First-principles data

hafnium nickel phosphide (HfNi<sub>4</sub>P<sub>2</sub>) [#136] by r2SCAN → average DOS within approximately ±0.4 eV of the Fermi level 0.646 states/eV per atom
Sr-Y-Ag-Zn compound Sr<sub>9</sub>YAg<sub>4</sub>Zn<sub>2</sub> [#1], closely spaced dopants by HSE06 → average DOS within approximately ±0.4 eV of the Fermi level 0.698 states/eV per atom
La-Pt-Ni-Pd compound LaPtNi<sub>2</sub>Pd<sub>2</sub> [#65] by SG4 → average DOS within approximately ±0.4 eV of the Fermi level 0.965 states/eV per atom, polycrystalline shear modulus in the Voigt-Reuss-Hill approximation 70.24 GPa, aggregate Young's modulus Y (VRH) 184.2 GPa, Poisson's ratio from the Hill-averaged bulk and shear moduli 0.311, longitudinal wave velocity of the polycrystalline aggregate 4.770 km/s, v<sub>t</sub> (polycrystal) 2.498 km/s
tantalum vanadium silicide (TaVSi) [#62], Al<sub>Si</sub>, substituted fraction x = 1/8 by r2SCAN+SOC → average DOS within approximately ±0.4 eV of the Fermi level 0.381 states/eV per atom
Ti-Ru-Al compound TiRu<sub>3</sub>Al<sub>2</sub> [#123], Al<sub>Ru</sub><sup>0</sup> (next to 8 Al), supercell of 24 atoms by HSE06 → average DOS within approximately ±0.4 eV of the Fermi level 0.272 states/eV per atom
Al<sub>3</sub>Ga<sub>5</sub>N<sub>5</sub>P<sub>3</sub> [#156] by PBEsol → average DOS within approximately ±0.4 eV of the Fermi level 0.068 states/eV per atom
magnesium nickel cobalt antimonide (Mg<sub>2</sub>NiCoSb<sub>2</sub>) [#72] by PBEsol → average DOS within approximately ±0.4 eV of the Fermi level 0.574 states/eV per atom, spin polarization near the Fermi level -16.51 %, maximum spin magnetic moment on a single atom 0.775 μ_B
gold silver sulfide (AuAg<sub>2</sub>S<sub>2</sub>) [#139], Se<sub>S</sub>, substituted fraction x = 1/10 by HSE06+D3(BJ) → average DOS within approximately ±0.4 eV of the Fermi level 0.181 states/eV per atom
palladium copper antimonide (Pd<sub>5</sub>Cu<sub>2</sub>Sb) [#69], V<sub>Pd</sub><sup>0</sup> (site 1 of 3), supercell of 32 atoms by OFR2 → average DOS within approximately ±0.4 eV of the Fermi level 0.560 states/eV per atom
C<sub>6</sub>Ge<sub>3</sub>Si<sub>5</sub> [#8], Si<sub>Ge</sub><sup>0</sup> (next to 2 C), supercell of 42 atoms by TASK → average DOS within approximately ±0.4 eV of the Fermi level 0.106 states/eV per atom
Zr-Mn-Zn compound Zr<sub>2</sub>MnZn [#123] by r2SCAN → average DOS within approximately ±0.4 eV of the Fermi level 0.818 states/eV per atom
Zr3AlC2 MAX phase [P63/mmc] by N12 → average DOS within approximately ±0.4 eV of the Fermi level 0.317 states/eV per atom
Y-Ag compound YAg<sub>5</sub> [#216], Zn<sub>Ag</sub> (6-fold site), substituted fraction x = 1/20 by PBEsol → average DOS within approximately ±0.4 eV of the Fermi level 0.474 states/eV per atom
Hf-Zr-V compound HfZrV<sub>4</sub> [#216] by r2SCAN → average DOS within approximately ±0.4 eV of the Fermi level 2.015 states/eV per atom
Y-Cu-Al compound Y<sub>2</sub>CuAl<sub>7</sub> [#99], V<sub>Al</sub><sup>0</sup> (site 2 of 5), supercell of 30 atoms by HSE06 → average DOS within approximately ±0.4 eV of the Fermi level 0.242 states/eV per atom
D022 niobium trialuminide by r2SCAN+D3(BJ)-ATM → average DOS within approximately ±0.4 eV of the Fermi level 0.159 states/eV per atom
CHf<sub>6</sub>N<sub>7</sub>Zr<sub>2</sub> [#47], V<sub>Zr</sub><sup>0</sup> (next to 2 C and 4 N), supercell of 32 atoms by HISS → average DOS within approximately ±0.4 eV of the Fermi level 0.192 states/eV per atom
AgAlAuHgSc<sub>4</sub> [#12] by OFR2 → average DOS within approximately ±0.4 eV of the Fermi level 0.766 states/eV per atom
MoSSe<sub>3</sub>Ta [#156] by MS-PBEl → average DOS within approximately ±0.4 eV of the Fermi level 0.345 states/eV per atom
Ta [Im-3m] by PBEsol → average DOS within approximately ±0.4 eV of the Fermi level 1.336 states/eV per atom, polycrystalline shear modulus in the Voigt-Reuss-Hill approximation 64.17 GPa, aggregate Young's modulus Y (VRH) 174.3 GPa, elastic stiffness constant C<sub>11</sub> 277.3 GPa, elastic stiffness constant C<sub>12</sub> 169.3 GPa, elastic stiffness constant C<sub>44</sub> 72.02 GPa; vs experiment: shear modulus = 68.61 GPa (cubic, 298 K), Young's modulus = 186 GPa (bulk), C11 = 261 GPa (cubic, single crystal, 298 K, adiabatic), C12 = 154.46 GPa (cubic, single crystal, 298 K), C44 = 82.6 GPa (single crystal)
C<sub>2</sub>N<sub>4</sub>Ta<sub>3</sub>W<sub>3</sub> [#156], O<sub>N</sub> (site 3 of 4), substituted fraction x = 1/16 by HSE06 (remark: doubtful: the cell isn't fully relaxed) → average DOS within approximately ±0.4 eV of the Fermi level 0.183 states/eV per atom
In3Se2S2 [R3m], neutral In vacancy (site 2 of 4), 28-atom cell by HSE12s → average DOS within approximately ±0.4 eV of the Fermi level 0.135 states/eV per atom
strontium calcium zinc silicide (SrCa<sub>2</sub>Zn<sub>2</sub>Si<sub>2</sub>) [#166] by PBEsol → average DOS within approximately ±0.4 eV of the Fermi level 0.474 states/eV per atom
Sr-Au-Ag-Zn compound Sr<sub>2</sub>Au<sub>6</sub>AgZn [#12] by BLYP → average DOS within approximately ±0.4 eV of the Fermi level 0.352 states/eV per atom